Computed values

Crystal	Case	Functional	Remark	Result
tetragonal (P42/nmc) Hf0.5Zr0.5O2 with Al on 12.5% of the cation sites, Ce on 6.25% of the cation sites and compensating vacancies on 3.12% of the O sites	stress-free, one quasi-random Hf13Zr13Al4Ce2O62 cell	DFT-HSE06	the same calculation in r2SCAN+rVV10 missed its lab check; the tetragonal cell is distorted, and is tetragonal only on average	one third of the trace of the static dielectric tensor at fixed strain 26.0; lowest principal static dielectric constant at constant strain 20.8; intermediate principal static dielectric constant at constant strain 26.4; largest principal static dielectric constant at fixed strain 30.9
hydroxylated monoclinic ZrO2(-111), with 4.5 bridging OH per nm²	bis(ethylcyclopentadienyl)ruthenium adsorbed on a full inhibitor layer of acetic acid (bound by AcOH + OH* → C2H3O2* + H2O; 4.5 per nm²), less one molecule per cell,, 1.33 nm² cell	HSE06-D3(BJ)//r²SCAN+rVV10	not checked against measurements	molecular adsorption energy, E(surface + molecule) − E(surface) − E(molecule) -1.25 eV